Q: What does HSE06 give for tetragonal MgGa2SnN4 (magnesium gallium tin nitride) in I-42m?
A: The calculated direct gap Eg^dir is 2.44 eV, the calculated electronic band gap Eg with SOC included is 2.43 eV, the D_calc is 5.61 g/cm³ and the energy relative to competing phases is 46 meV atom⁻¹.

Task: estimate the Boltzmann equation in r2SCAN+rVV10 result for monoclinic CuPt2Se4 (copper platinum selenide) in P2/m (remark: without scattering by electrons).
Answer: κph anisotropy ratio (max/min, 300 K, r2SCAN-BTE) 1.34, lowest directional κL at 300 K (r2SCAN, phonon BTE) 6.73 W/(m K) and average lattice thermal conductivity at 300 K (r2SCAN+rVV10) 8.22 W/(m K)

Q: What does HSE06 give for tetragonal Ga4SnSb2Se in I-42m?
A: The V/N is 28.0 A^3/atom.

Task: estimate the r2SCAN result for the (211) surface of La3Sc5O12 in Ia-3d.
Answer: surface energy 1.46 J/m²

Q: What does HSE06 give for tetragonal CuGa2AsS2 in I-4m2?
A: The largest eigenvalue of the κl tensor at 300 K (HSE06 + BTE) is 10.89 W/(m K).

Q: What does r2SCAN give for tetragonal CsLiZnSe2 (cesium lithium zinc selenide) in I-4m2?
A: The calculated band-gap energy is 2.50 eV.

Task: estimate the a thermal average over PBEsol's bands (fitted to HSE06's, with spin-orbit coupling) result for defect chalcopyrite ZnGa2Te4.
Answer: m*h,cond (HSE06 bands) 0.549 m_0

Task: estimate the r2SCAN result for rhombohedral HfTiC2 (hafnium titanium carbide) in R-3m.
Answer: D_calc 9.16 g/cm³, energy relative to competing phases 48 meV atom⁻¹, atomization energy per atom 7.57 eV/atom and density of states at the Fermi level 0.12 per eV per atom

Q: What does r2SCAN+U give for MnFeSiO4 in Pnma (remark: without scattering by spins)?
A: The κL along a at 300 K (BTE, r2SCAN+U) is 2.31 W/(m K), the b-axis κL at 300 K from the phonon BTE with r2SCAN+U is 4.70 W/(m K), the r²SCAN+U Boltzmann transport lattice thermal conductivity κ_lat along [001] at 300 K is 4.42 W/(m K), the r2SCAN+U Boltzmann-transport lattice thermal conductivity κl along the highest-κ direction at 300 K is 4.70 W/(m K) and the average κL at 300 K without isotope scattering (r2SCAN+U, phonon BTE) is 3.83 W/(m K).

Q: What does r2SCAN give for rhombohedral Fe-Co compound Fe8Co in R-3?
A: The D_calc is 8.02 g/cm³, the energy relative to competing phases is 5 meV atom⁻¹, the atomization energy per atom is 4.73 eV/atom and the density of states at the Fermi level is 0.66 per eV per atom.

Q: What does r2SCAN give for cubic Sr-Be compound SrBe13 in Fm-3c?
A: The net spin moment is 0.00 μB/atom.

Task: estimate the r2SCAN result for orthorhombic Ni-Rh-Zn compound Ni3RhZn4 in Pmmm.
Answer: compression modulus 176 GPa

Q: What does r2SCAN give for LiSrCd4 in P-6m2?
A: The V/N is 24.3 A^3/atom.

Task: estimate the r2SCAN result for cubic V3Te (vanadium telluride) in Pm-3n.
Answer: D_calc 8.00 g/cm³, energy relative to competing phases 130 meV atom⁻¹, atomization energy per atom 4.26 eV/atom and density of states at the Fermi level 0.61 per eV per atom

Q: What does r2SCAN+D4 give for trigonal Bi4Te2Se in P-3m1?
A: The E_form is -0.20 eV/atom.

Task: estimate the r2SCAN result for monoclinic CaBi4O9 (calcium bismuth oxide) in P2/c.
Answer: κL along a at 300 K (BTE, r2SCAN) 1.45 W/(m K), lattice thermal conductivity along the b axis at 300 K (BTE, r2SCAN) 1.37 W/(m K), c-axis lattice thermal conductivity at 300 K from the Boltzmann transport equation with r2SCAN 1.79 W/(m K), phonon mean free path at 50% cumulative lattice thermal conductivity at 300 K (BTE, r2SCAN) 18.9 nm, direction-averaged phonon thermal conductivity of the isotopically pure crystal at 300 K from the Boltzmann transport equation with r2SCAN 1.55 W/(m K) and four-phonon scattering fraction for heat-carrying modes at 300 K from the Boltzmann transport equation with r2SCAN 10.7 %